Computed values

HSE06 gives TaTi2O2N3 (No. 63) an average volume per atom of 11.7 Å^3/atom.

r2SCAN gives Rh3CsO6 (No. 81) an average volume per atom of 15.0 Å^3/atom.